Simulation summary

Within DFT-PBEsol, trigonal TiZrRuN3 (space group P3m1) (in the HfZrTiN3 lattice) is found to have a mean nearest-neighbor separation of 2.120 angstrom and a ⟨d⟩ from the Ru site to its 6 NNs of 2.211 angstrom.

Within DFT-PBEsol, monoclinic Ga9Pb (space group C2) (in the PbSi9 lattice) is found to have a mean nearest-neighbor separation of 2.576 angstrom and an avg. 1NN shell distance (Ga site) of 2.700 angstrom.

rhombohedral ZrCrCN (space group R3m) (in the CrTiCN lattice) was studied in DFT-PBE, where its mean nearest-neighbor separation equals 2.058 angstrom and its ⟨d⟩ from the Zr site to its 6 NNs equals 2.189 angstrom.

rhombohedral CuK4P2 (space group R-3m) (in the K4CdP2 lattice) was studied in DFT-PBEsol, where its mean nearest-neighbor separation equals 2.875 angstrom and its ⟨d⟩ from the Cu site to its 2 NNs equals 2.165 angstrom.